Si(111), with one H on each top Si atom, then modified (added HCl: 1.7 per nm²), recoil ejection of H from the surface, kick along the outward normal to the H atom, which has 1 H-Si bond to the surface and is outermost, 1.15 nm² cell at 0 K, one trajectory after a recoil of 4.131 eV by r2SCAN molecular dynamics → displacement of H along the outward surface normal after 1.98 fs 0.54 Å, displacement of H along the outward surface normal after 4.34 fs 1.06 Å, displacement of H along the outward surface normal after 7.51 fs 1.55 Å, displacement of H along the outward surface normal after 11.71 fs 2.00 Å, displacement of H along the outward surface normal after 18.8 fs 2.54 Å